crystal	symmetry	system	method	result
BeCuP	F-43m	-	PBEsol	average volume per atom 12.4 Å³/atom
HfMoGa	No. 107	-	PBEsol	orientation-averaged ρλ product 11.19 10⁻¹⁶ Ω m²; resistivity–mean free path product in the basal plane 17.57 10⁻¹⁶ Ω m²; ρ_0 × λ (∥ c) 6.479 10⁻¹⁶ Ω m²; polycrystalline Poisson's ratio ν (Hill average) 0.314; polycrystalline longitudinal sound velocity 4.784 km s⁻¹; transverse acoustic velocity v_T in polycrystalline form 2.492 km s⁻¹
Y2Zr2PbSb	No. 74	-	vdW-DF-C09	mean density of states in a window of roughly ±0.4 eV centred on E_F 0.836 states/eV per atom
R-Nb2O5	-	+1.8% shear strain between [010] and [001]	PBEsol	strain energy per atom 0.721 meV atom⁻¹; shearing stress 0.924 GPa